Calculated properties

Task: estimate the optB88-vdW on rev-vdW-DF2 geometries result for an ordered monolayer of the thiol C4H10S (R-SH → RS* + ½ H2, R = butyl) on clean Pd(111) (remark: not checked against measurements; r2SCAN+rVV10's magnetism here may be an artefact; a small difference, which magnifies errors).
Answer: ΔE_rxn per additional molecule for a coverage change from 3.81 to 4.36 nm⁻² (exothermic if negative) -1.3 eV and ΔE_rxn per additional molecule for a coverage change from 4.36 to 5.09 nm⁻² (exothermic if negative) -1.3 eV

Task: estimate the r²SCAN+rVV10 on rev-vdW-DF2 geometries result for an ordered monolayer of the phosphonic acid C4H11O3P (R-PO(OH)2 → RPO3* + H2, R = butyl) on bare Pt(111) (remark: not checked against measurements; a small difference, which magnifies errors).
Answer: ΔE_rxn per additional molecule for a coverage change from 3.75 to 4.28 nm⁻² (exothermic if negative) -0.6 eV and ΔE_rxn per additional molecule for a coverage change from 4.28 to 5.00 nm⁻² (exothermic if negative) -0.2 eV

Q: What does BEEF-vdW on rev-vdW-DF2 geometries give for an ordered monolayer of the carboxylic acid C7HF5O2 (R-COOH → RCOO* + ½ H2, R = pentafluorophenyl) on bare Au(111) (remark: not checked against measurements; without the herringbone reconstruction; a small difference, which magnifies errors)?
A: The ΔE_rxn per additional molecule for a coverage change from 2.75 to 3.43 nm⁻² (exothermic if negative) is -0.2 eV and the ΔE_rxn per additional molecule for a coverage change from 3.43 to 3.92 nm⁻² (exothermic if negative) is -0.5 eV.

Q: What does BEEF-vdW on rev-vdW-DF2 geometries give for an ordered monolayer of the carboxylic acid C11H5F17O2 (R-COOH → RCOO* + ½ H2, R = 1H,1H,2H,2H-perfluorodecyl) on clean Ag(111) (remark: not checked against measurements; a small difference, which magnifies errors)?
A: The ΔE_rxn per additional molecule for a coverage change from 2.32 to 2.78 nm⁻² (exothermic if negative) is -2.2 eV and the ΔE_rxn per additional molecule for a coverage change from 2.78 to 3.47 nm⁻² (exothermic if negative) is -1.3 eV.

Q: What does r²SCAN+rVV10 on rev-vdW-DF2 geometries give for an ordered monolayer of the thiol C8H18S (R-SH → RS* + ½ H2, R = octyl) on unfunctionalized RuAl(110) (remark: not checked against measurements; r2SCAN+rVV10's magnetism here may be an artefact; a small difference, which magnifies errors)?
A: The ΔE_rxn per additional molecule for a coverage change from 3.19 to 3.99 nm⁻² (exothermic if negative) is -3.0 eV and the ΔE_rxn per additional molecule for a coverage change from 3.99 to 5.32 nm⁻² (exothermic if negative) is -1.9 eV.

Task: estimate the BEEF-vdW on rev-vdW-DF2 geometries result for an ordered monolayer of the thiol C6H5F9S (R-SH → RS* + H*, R = 1H,1H,2H,2H-perfluorohexyl, H* on a surface anion) on bare rutile SnO2(110) (remark: not checked against measurements; sensitive to the slab's thickness; a small difference, which magnifies errors).
Answer: ΔE_rxn per additional molecule for a coverage change from 1.86 to 2.33 nm⁻² (exothermic if negative) -2.2 eV and ΔE_rxn per additional molecule for a coverage change from 2.33 to 3.11 nm⁻² (exothermic if negative) -1.1 eV

Task: estimate the r²SCAN+rVV10 on rev-vdW-DF2 geometries result for an ordered monolayer of the thiol C11H24S (R-SH → RS* + ½ H2, R = undecyl) on clean Rh(111) (remark: not checked against measurements; a small difference, which magnifies errors).
Answer: ΔE_rxn per additional molecule for a coverage change from 4.02 to 4.60 nm⁻² (exothermic if negative) -2.6 eV and ΔE_rxn per additional molecule for a coverage change from 4.60 to 5.36 nm⁻² (exothermic if negative) -1.6 eV

Q: What does optB88-vdW on rev-vdW-DF2 geometries give for an ordered monolayer of the phosphonic acid C11H25O3P (R-PO(OH)2 → RPO3H* + ½ H2, R = undecyl) on clean Ta(110) (remark: not checked against measurements; a small difference, which magnifies errors)?
A: The ΔE_rxn per additional molecule for a coverage change from 3.72 to 4.35 nm⁻² (exothermic if negative) is -4.3 eV and the ΔE_rxn per additional molecule for a coverage change from 4.35 to 5.21 nm⁻² (exothermic if negative) is -3.9 eV.

Task: estimate the rev-vdW-DF2 result for an ordered monolayer of the phosphonic acid C12H24F3O3P (R-PO(OH)2 → RPO3H* + H*, R = 12,12,12-trifluorododecyl, H* on a surface anion) on bare m-ZrO2(-111) surface (remark: not checked against measurements; a small difference, which magnifies errors; at one density or more, a proton has passed between the heads, so the equation gives their average form; at one density or more, protons moved, so the layer isn't quite the equation's product).
Answer: ΔE_rxn per additional molecule for a coverage change from 2.25 to 4.51 nm⁻² (exothermic if negative) -2.4 eV

Q: What does optB88-vdW on rev-vdW-DF2 geometries give for an ordered monolayer of the alkyne C20H38 (R-C≡CH → RCC* + ½ H2, R = octadecyl) on bare Co(0001) (remark: not checked against measurements; a small difference, which magnifies errors)?
A: The ΔE_rxn per additional molecule for a coverage change from 3.81 to 4.76 nm⁻² (exothermic if negative) is -4.0 eV and the ΔE_rxn per additional molecule for a coverage change from 4.76 to 5.44 nm⁻² (exothermic if negative) is -2.9 eV.

Task: estimate the r²SCAN+rVV10 on rev-vdW-DF2 geometries result for an ordered monolayer of the amine C4H11N (R-NH2 → RNH2*, R = butyl) on wurtzite ZnO, clean (10-10) surface (remark: not checked against measurements; a small difference, which magnifies errors).
Answer: ΔE_rxn per additional molecule for a coverage change from 2.98 to 3.98 nm⁻² (exothermic if negative) -1.1 eV and ΔE_rxn per additional molecule for a coverage change from 3.98 to 4.47 nm⁻² (exothermic if negative) -1.0 eV

Task: estimate the r²SCAN+rVV10 on rev-vdW-DF2 geometries result for an ordered monolayer of the phosphonic acid C8H19O3P (R-PO(OH)2 → RPO3H* + ½ H2, R = octyl) on clean Al(111) (remark: not checked against measurements; a thicker slab binds a little more weakly; a small difference, which magnifies errors).
Answer: ΔE_rxn per additional molecule for a coverage change from 3.63 to 4.15 nm⁻² (exothermic if negative) -2.8 eV and ΔE_rxn per additional molecule for a coverage change from 4.15 to 4.84 nm⁻² (exothermic if negative) -3.2 eV

Q: What does BEEF-vdW on rev-vdW-DF2 geometries give for an ordered monolayer of the thiol C6H6S (R-SH → RS* + H*, R = phenyl, H* on a surface anion) on unpassivated (0001) face of hexagonal La2O3 (remark: not checked against measurements; a small difference, which magnifies errors; at one density or more, includes a rearrangement of the surface)?
A: The ΔE_rxn per additional molecule for a coverage change from 2.99 to 3.74 nm⁻² (exothermic if negative) is -2.8 eV and the ΔE_rxn per additional molecule for a coverage change from 3.74 to 4.99 nm⁻² (exothermic if negative) is 1.6 eV.

Task: estimate the optB88-vdW on rev-vdW-DF2 geometries result for an ordered monolayer of the phosphonic acid C12H27O3P (R-PO(OH)2 → RPO3H* + ½ H2, R = dodecyl) on bare Ru(10-10) (remark: not checked against measurements; a small difference, which magnifies errors).
Answer: ΔE_rxn per additional molecule for a coverage change from 3.49 to 4.36 nm⁻² (exothermic if negative) -4.2 eV

Task: estimate the optB88-vdW on rev-vdW-DF2 geometries result for an ordered monolayer of the sulfonic acid C6H6O3S (R-SO3H → RSO3* + H*, R = phenyl, H* on a surface anion) on bare tetragonal SrTiO3(001), SrO-ended (remark: not checked against measurements; a small difference, which magnifies errors; at one density or more, includes a rearrangement of the surface).
Answer: ΔE_rxn per additional molecule for a coverage change from 3.30 to 4.95 nm⁻² (exothermic if negative) -2.2 eV

Task: estimate the optB88-vdW on rev-vdW-DF2 geometries result for an ordered monolayer of the carboxylic acid C19H38O2 (R-COOH → RCOO* + ½ H2, R = octadecyl) on clean Re(0001) (remark: not checked against measurements; a small difference, which magnifies errors).
Answer: ΔE_rxn per additional molecule for a coverage change from 3.81 to 4.36 nm⁻² (exothermic if negative) -3.7 eV and ΔE_rxn per additional molecule for a coverage change from 4.36 to 5.08 nm⁻² (exothermic if negative) -3.1 eV

Q: What does rev-vdW-DF2 give for an ordered monolayer of the thiol C12H26S (R-SH → RS* + ½ H2, R = dodecyl) on bare Ni(111) (remark: not checked against measurements; a small difference, which magnifies errors; at one density or more, not fully relaxed)?
A: The ΔE_rxn per additional molecule for a coverage change from 4.81 to 5.50 nm⁻² (exothermic if negative) is -2.8 eV.